Q: What does rev-vdW-DF2 give for AlH(CH3)2 on the mixed aluminum/iridium-terminated IrAl (110) surface (remark: this method missed its lab check; a bond is so stretched that an adsorbate may be little more than its pieces)?
A: The adsorption energy (negative values indicate binding) is -2.85 eV and the formation energy with Al(s), CH4(g) and H2(g) as reference states is -1.06 eV.

Q: What does HSE06 give for a vacant Si site (VSi) in α-quartz silica (spin state with total moment 1 μB for defect charge -1 and 0 μB for defect charge -2, metastable form of the defect at charge -2) (remark: one charge is never the lowest (negative U))?
A: The E(-/2-) - E_VBM is 4.29 eV and the E_CBM - E(-/2-) is 3.53 eV.

Q: What does r2SCAN give for an O atom (bonded to 2 In and 1 Zn; 3.42 Å from the defect) at interstitial H (charge +1; as a hydroxyl; nearest metals Zn at 2.6 Å, Zn at 2.6 Å, In at 2.6 Å, Zn at 2.8 Å and Zn at 2.8 Å) in amorphous In-Ga-Zn oxide (In:Ga:Zn = 5:1:6) (remark: not checked against measurements; a learned potential made the glass; includes a lasting rearrangement of the glass; without the cell's charged background, about 0.2 eV higher per unit of positive charge; with the core hole its sign may differ)?
A: The O 1s binding energy shift in the initial-state approximation, relative to the O mean in the pristine film is -0.49 eV and the change in the atom's initial-state O 1s binding energy on introducing the defect is -0.03 eV.

Task: estimate the HSE06 result for V_O with added H near the a-Al2O3/a-In3GaZn2O8 interface (2.6 Å from interface 1 on the amorphous In3GaZn2O8 side) (remark: one site in one model; the defect moves or rebonds away from this site; a lower structure may be missing; the passivant doesn't stay bonded at the defect; includes a wider rearrangement of the stack; its depth differs with its charge; not checked against measurements).
Answer: ΔE_pass relative to H2 molecules, EF at mid-gap of a-In3GaZn2O8 (negative = exothermic) -2.39 eV

Q: What does r2SCAN+rVV10 give for diethyl disulfide adsorbed on bare Mo(110) slab (A = 1.12 nm² per cell)?
A: The adsorption-induced dipole moment per cell, positive if its positive end points away from the surface is 0.34 e Å, the work function change upon adsorption is -0.58 eV, the zero-point energy (ZPE) contribution to the adsorption energy is -0.05 eV and the entropy of adsorption in the harmonic approximation at 250 °C and 1 bar is -180 J/(mol K).

Q: What does r2SCAN-D4//ωB97X-D3(BJ) give for the dissociative (e,2e) reaction of gas-phase MoSCl2 leading to neutral MoCl2 and the S⁺ ion (remark: not checked against measurements)?
A: The 0 K thermochemical threshold energy is 15.16 eV.

Task: estimate the r2SCAN+rVV10 result for W_6 on single-layer MoTe2 (most favorable adsorption geometry found, cluster unreacted with the surface) (remark: this method missed its lab check; an atom lies within the surface; includes the cost of raising sunken adatoms to the surface; rests on an intact structure that is metastable against reacting with the surface; the program warned about an electronic state).
Answer: cluster binding energy per atom vs. separated adatoms on the surface (positive = bound) -0.04 eV and ΔE for detaching one adatom to infinite separation on the surface 1.35 eV

Q: What does r2SCAN give for the inversion domain boundary of the type IDB* on (10-10) in GaN in P63mc (under 3% tensile strain along the plane's normal, counting the work against that constant stress, repeated every 32 Å) (remark: not checked against measurements; a shift away from the gap comes only from the repetition)?
A: The calculated band gap reduction is -0.014 eV, the ΔE_VBM (E_VBM minus that of the perfect crystal) is -0.006 eV and the CBM shift relative to the perfect crystal is 0.008 eV.

Task: estimate the r2SCAN ΔSCF on r2SCAN+rVV10 geometries result for an F atom (bonded to 3 Rh of the surface) of the adsorbed product of the step MoF6 → MoF5* + F* on Rh(111) (clean surface) (1.01 nm⁻² coverage) (remark: not checked against measurements; the product may have lower forms).
Answer: chemical shift of the fluorine 1s binding energy relative to fluorine bonded to molybdenum in MoF6 vapour, corrected by adding the work function of the adsorbate-free surface -5.34 eV, initial-state F 1s chemical shift referenced to Mo-bonded F in the free MoF6 molecule, after adding the surface's pre-adsorption work function -1.89 eV and F 1s core-level shift minus its initial-state part, both relative to F bonded to Mo in gas-phase MoF6 and with the adsorbate-free surface work function added -3.45 eV

Q: What does r2SCAN give for a freestanding 0.74 nm thick membrane with (111) surface orientation, made of nickel monoaluminide in Pm-3m, cubic (thickness 9 atomic layers, two Al-terminated surfaces, plus an ordered top-side H adlayer, areal density 7.1 at./nm², T = 300 K, I ∥ [1-21]) (remark: not checked against measurements)?
A: The width-normalized ballistic conductance is 6.89 G₀/nm, the area-specific ballistic conductance G_bal/A is 0.718 ×10¹⁵ S/m², the per-area ballistic conductance ratio (G/A)/(G/A)_bulk is 0.686, the conductivity ratio σ/σ_bulk assuming equal, constant relaxation times is 0.575 and the ballistic conductance normalised by that of the bare film for the same transport direction is 0.760.

Task: estimate the HISS + transition-state theory with a kT/h prefactor result for missing O atom near the interface of amorphous HfO2 with amorphous InGaZnO4 (0.7 Å into the amorphous HfO2 from interface 2, total charge +2, reaction: H in the O vacancy + H on a nearby anion → the vacancy + H2) (remark: one path at one site in one model; not checked against measurements).
Answer: log10 k_−1 (k_−1 in s⁻¹, reverse step, ZPE-corrected) at 125 °C 8.8 and log10 k_−1 (k_−1 in s⁻¹, reverse step, ZPE-corrected) at 400 °C 10.7

Task: estimate the LAK result for BaRhIn2 in Cmcm, orthorhombic (r2SCAN-optimized geometry with lattice parameters a < c < b).
Answer: average Fermi velocity 6.22 ×10⁵ m/s

Task: estimate the harmonic transition-state theory on rev-vdW-DF2 result for the elementary step Hf(NH3)Cl2* → HfCl2* + NH3* on HfN(100) with mixed Hf/N termination (remark: this method missed its lab check on barriers; the program warned about an electronic state).
Answer: decadic logarithm of the forward rate coefficient in s⁻¹ at 200 °C 4.4, decadic logarithm of the forward rate coefficient in s⁻¹ at 300 °C 5.9, decadic logarithm of the forward rate coefficient in s⁻¹ at 400 °C 6.9 and log10 of the backward rate constant in site⁻¹ s⁻¹ at 300 °C and unit coverages 5.8

Q: What does PBEsol give for Al at the coincidence interface of Mo(110) with β-Si3N4(0001) (one solute atom per 1.05 nm², matched at 15:2 surface cells, rotated by 19.5°, Si3N4 strained by 3.6% and 1.5%) (remark: the same calculation in r2SCAN missed its lab check; an idealized interface, with no sites tried inside the Si3N4; the fracture surfaces are metastable)?
A: The Rice-Wang change in cleavage work per impurity atom (negative when embrittling), impurity left on the Mo side of the cleaved interface is -0.54 eV.

Q: What does r2SCAN ΔSCF give for a Ga atom (with a share of the trapped electrons; neighbours O at 1.86, 1.87 and 1.90 Å; nearest metal In at 2.57 Å; 1.85 Å from the defect) at an O vacancy holding one H (charge -1; as H on metal; the missing O was bonded to 2 In, 1 Ga and 1 Zn; nearest metals Ga at 1.9 Å, Zn at 1.9 Å, In at 2.1 Å, In at 2.3 Å and In at 3.7 Å) in amorphous phase of In-Ga-Zn-O with 3:1:2 cation stoichiometry (remark: not checked against measurements; a learned potential made the glass; metals trap two of the electrons, and in HSE06 such forms are almost never as stable as charge +1; without the cell's charged background, about 0.2 eV higher per unit of positive charge)?
A: The Ga 2p binding energy relative to the average for gallium in the defect-free film is -0.42 eV.

Task: estimate the r2SCAN result for an O atom (of a hydroxyl; neighbours Ga at 1.96 Å (which has 4 O), In at 2.23 Å (5 O), Zn at 2.25 Å (4 O); H at 0.969 Å; 0.97 Å from the defect) at interstitial H (charge -1; as a hydroxyl; nearest metals Ga at 2.4 Å, Zn at 2.6 Å, In at 2.6 Å, Ga at 3.0 Å and Ga at 3.1 Å) in low-density amorphous structure of InGaZnO4 at 4.75 grams per cubic centimetre (remark: not checked against measurements; a learned potential made the glass; metals trap two of the electrons, and in HSE06 such forms are almost never as stable as charge +1; includes a lasting rearrangement of the glass; without the cell's charged background, about 0.2 eV higher per unit of positive charge; with the core hole its sign may differ).
Answer: O 1s binding energy shift in the initial-state approximation, relative to the O mean in the pristine film 1.12 eV and change in the atom's initial-state O 1s binding energy on introducing the defect 2.09 eV

Task: estimate the CCSD(T)//ωB97X-D3(BJ) result for the gas-phase dissociation ZnEt(OEt) → ZnEt + OEt (remark: not checked against measurements; a structure keeps a stray imaginary mode).
Answer: BDE(0 K) 3.87 eV

Q: What does RPBE//r2SCAN+rVV10 give for the reaction SiH4(g) + Cl* → SiH3* + HCl(g) (exchange with a surface group; the two bonds swap partners) at a surface Ge atom next to Ge on Cl/Si(001)-(2×1) (A = 2.36 nm² per surface cell) (remark: not checked against measurements; includes a rearrangement after desorption; other bonds change too)?
A: The energy of desorption of the gaseous product is -0.90 eV.

Q: What does r2SCAN give for a vacant oxygen site near the boundary between amorphous Al2O3 and the (-201) face of β-phase Ga2O3 (5.0 Å into the amorphous Al2O3 from interface 1, total charge 0, reaction: the O vacancy + H2 → 2 H on its cations) (remark: one path at one site in one model; more than one step, with one saddle converged; only H's modes are counted, with one too many at the saddle; not checked against measurements)?
A: The ZPE correction to Ea,fwd with ordinary hydrogen (protium) is -0.002 eV, the ZPE(TS) − ZPE(initial state), D isotope is -0.001 eV, the ZPVE correction to the reverse reaction barrier with H is -0.071 eV, the zero-point energy correction to the reverse barrier for deuterium is -0.050 eV, the zero-point energy correction to the reaction energy, with hydrogen is 0.069 eV and the zero-point vibrational energy (ZPVE) correction to the energy of reaction, deuterium case is 0.049 eV.

Q: What does r2SCAN on PBEsol geometries give for Zr_W at the 1/2⟨111⟩ screw dislocation in tungsten in Im-3m, cubic (b = 1/2⟨111⟩, ξ ∥ ⟨111⟩, defect repeated periodically every 8.2 Å along the line) (remark: this method missed its lab check)?
A: The binding energy to the dislocation (positive = attractive) is 0.18 eV.

Task: estimate the r2SCAN on r2SCAN+rVV10 geometries result for a surface O atom (bonded to 4 Ga; 2.9 Å below the surface's top heavy atom; one of 4 alike) of fluorinated β-Ga2O3(010), with 2.9 terminal F and 8.7 bridging F per nm² (remark: the surface is metastable, as it has a lower form).
Answer: O Bader charge (ground state) -1.29 e and Bader charge on core-ionised O, counting the hole's positive charge -0.80 e

Q: What does LAK on r2SCAN geometries give for a Zn atom (bonded to 4 O; 3.79 Å from the defect) at an O vacancy (charge +2; the missing O was bonded to 4 Zn; nearest metals Zn at 2.0 Å, Zn at 2.4 Å, Zn at 2.4 Å, Zn at 2.5 Å and Zn at 3.2 Å) in a-InZnO (In:Zn = 1:5) (remark: such values missed their lab check; a learned potential made the glass; includes a lasting rearrangement of the glass)?
A: The ⁶⁷Zn quadrupole coupling C_Q (eQV_zz/h) is 17.1 MHz.

Q: What does HSE06 give for a vacancy of Y in cubic Y2O3 in Ia-3 (charge +2, spin 3/2, on the Y site with 6 O at a mean 2.28 Å, about C2 symmetry, nucleus: Y with 6 O at 2.18 to 2.62 Å, 4.75 Å from the atom with the most spin, mean of 2 alike) (remark: the state is in doubt; the ground state is unsure)?
A: The N↑ − N↓ in the atom's Voronoi cell is -0.001 electrons and the d-projected spin magnetization within the atom's PAW sphere is -0.001 electrons.

Task: estimate the r2SCAN on HSE06 geometries result for C on O's site in monoclinic ZrO2 in P21/c (charge +1, spin 1/2, on the O site with 3 Zr at a mean 2.09 Å, about C1 symmetry, nucleus: Zr with 7 O at 2.04 to 2.31 Å, 3.22 Å from the atom with the most spin) (remark: this charge is never the stable one).
Answer: ⁹¹Zr nuclear quadrupole coupling constant (NQCC) -39.6 MHz and N↑ − N↓ in the atom's Voronoi cell 0.012 electrons